Calculated properties

## TaAlB4 [Immm], interstitial H
r2SCAN meta-GGA results
remark: in a cell of 18 atoms
H binding energy (one added atom): -1.84 eV
relaxation volume of one H interstitial: 3.2 Å³

## triclinic Ni4Pt7 [P-1], hydrogen in an interstitial position
r2SCAN meta-GGA results
H binding energy (one added atom): -0.38 eV
relaxation volume of one H interstitial: 2.9 Å³
H-induced change in net cell magnetic moment (one atom added): -0.66 Bohr magnetons
net moment loss −ΔM on addition of one H atom: 0.66 Bohr magnetons

## cubic CaGd2O4 [Fd-3m], hydrogen in an interstitial position
r2SCAN meta-GGA results
H binding energy (one added atom): -2.27 eV
relaxation volume of one H interstitial: 2.9 Å³
H-induced change in net cell magnetic moment (one atom added): 1 Bohr magnetons

## orthorhombic NdErNi [Cmcm], hydrogen in an interstitial position
r2SCAN meta-GGA results
remark: 4f moments left out
H binding energy (one added atom): 0.81 eV
relaxation volume of one H interstitial: 7.7 Å³
H-induced change in net cell magnetic moment (one atom added): 0.00 Bohr magnetons

## tetragonal TiZnGa2 [P4/mmm], hydrogen in an interstitial position
BEEF-vdW results
remark: in a cell of 8 atoms
H binding energy (one added atom): -1.19 eV
relaxation volume of one H interstitial: 4.3 Å³

## hexagonal Th7Ni3 [P63mc], hydrogen in an interstitial position
r2SCAN meta-GGA results
H binding energy (one added atom): 0.52 eV
relaxation volume of one H interstitial: 1.6 Å³
H-induced change in net cell magnetic moment (one atom added): 0.00 Bohr magnetons

## CoGa2 [P4/mmm], interstitial H
r2SCAN meta-GGA results
H binding energy (one added atom): -0.14 eV
relaxation volume of one H interstitial: 1.9 Å³
H-induced change in net cell magnetic moment (one atom added): -1.03 Bohr magnetons

## trigonal K11Zr24N36 [P-31m], hydrogen in an interstitial position
r2SCAN meta-GGA results
H binding energy (one added atom): 1.62 eV
relaxation volume of one H interstitial: 0.1 Å³
H-induced change in net cell magnetic moment (one atom added): 0.00 Bohr magnetons

## orthorhombic Zr5In7Ga5Sn3 [F222], hydrogen in an interstitial position
r2SCAN meta-GGA results
H binding energy (one added atom): -0.81 eV
relaxation volume of one H interstitial: 3.8 Å³
H-induced change in net cell magnetic moment (one atom added): 0.00 Bohr magnetons

## UOs2SiC [Cmcm], interstitial H
r2SCAN meta-GGA results
H binding energy (one added atom): -0.58 eV
relaxation volume of one H interstitial: 2.3 Å³
H-induced change in net cell magnetic moment (one atom added): 0.04 Bohr magnetons

## trigonal Sc4Co7Ge [P-3m1], hydrogen in an interstitial position
r2SCAN meta-GGA results
H binding energy (one added atom): 0.12 eV
relaxation volume of one H interstitial: 3.3 Å³
H-induced change in net cell magnetic moment (one atom added): 0.05 Bohr magnetons
net moment loss −ΔM on addition of one H atom: -0.05 Bohr magnetons

## calcite-type scandium orthoborate [R-3c], hydrogen in an interstitial position
r2SCAN meta-GGA results
H binding energy (one added atom): -2.94 eV
relaxation volume of one H interstitial: 2.3 Å³
H-induced change in net cell magnetic moment (one atom added): 1 Bohr magnetons

## tetragonal LiBeSnPN4 [I-4], hydrogen in an interstitial position
r2SCAN meta-GGA results
H binding energy (one added atom): -2.17 eV
relaxation volume of one H interstitial: 7.9 Å³

## cubic NaSrBi6 [Fm-3m], hydrogen in an interstitial position
r2SCAN+rVV10 results
remark: sensitive to the k-mesh
H binding energy (one added atom): -0.82 eV

## Na6Zr14N21 [P-3], interstitial H
r2SCAN meta-GGA results
H binding energy (one added atom): 1.86 eV
relaxation volume of one H interstitial: -0.7 Å³
H-induced change in net cell magnetic moment (one atom added): 0.00 Bohr magnetons

## rhombohedral Ti4C3N [R-3m], hydrogen in an interstitial position
r2SCAN meta-GGA results
H binding energy (one added atom): -1.26 eV
relaxation volume of one H interstitial: 2.5 Å³
H-induced change in net cell magnetic moment (one atom added): 0.00 Bohr magnetons